DFT results

[r2SCAN+rVV10] pristine tantalum (110) substrate, surface Ta atom (bonded to H and 10 Ta, and to Si of the adsorbate; level with the adsorbate-free surface's top heavy atom) beside reacted SiH2Cl2 (split into SiH (on Ta), H (on Ta) and 2 × Cl (on Ta)), adsorption density 0.81 nm⁻² (remark: other products may be lower): bond distance R(Ta–H) = 2.02 Å, min. Ta-Ta bond distance = 2.76 Å, largest bonded Ta–Ta distance = 3.58 Å, surface–adsorbate Ta–Si bond length = 2.51 Å